Computed values

compound	system	theory	remark	common logarithm of the fraction of sites occupied by the intact molecule at equilibrium at 400 °C, disregarding reactions
a-SiO₂ with an OH site density of 4.1 sites/nm²	WF6 adsorbed on a full inhibitor layer of acetic acid (bound by AcOH + OH* → C2H3O2* + H2O; 3.4 per nm²), less one molecule per cell,, 1.45 nm² cell, gas at 10 Pa	transition-state theory on ωB97M-V//r²SCAN+rVV10	not checked against measurements; one patch of a glass that a learned potential made; the slab has a lower form; with estimated vibrations	-9.6